- MgMn5O8 (C2): DFT (r2SCAN) magnetic moment 0.36 μB per atom
- HgNa2O2 (I4/mmm), ε_biax = +2.4% in the (001) plane: GLLB-SC conduction-band effective mass 0.75 mₑ
- CSi9 (I-4m2): DFT (PBE) (remark: without LO-TO splitting) highest phonon wavenumber at q = 0 (without LO–TO splitting) 555 cm^-1
- K2MgH4 (I4/mmm), +1.2% biaxial strain in the (001) plane: DFT (PBEsol) min. optical phonon freq. at Γ (imag. as negative) 108.8 cm^-1, average high-frequency dielectric constant 3.287, zero-frequency electronic refractive index (directional average) 1.813, Δn (ne − no) -0.040
- BiGa2LaO6 (P4/mmm), under 10 GPa pressure: PBE0@PBE calculated band gap 4.88 eV
- InTe (P63/mmc), on the lattice of InSe: PBE+D3(BJ) mean NN distance 2.726 Å, average of the 3 shortest interatomic distances from the Te site 2.771 Å
- Br3Cl3HfZr (P31m), under 1.5 GPa pressure: PBE+D3(BJ) volume 26.3 Å³/atom
- HfSnS4, sheet: RPBE CBM depth below vacuum 6.10 eV